{"compound": "LuYAl2O6", "space_group": "Fm-3m", "method": "PBEsol", "average volume per atom [Å3/atom]": 9.8}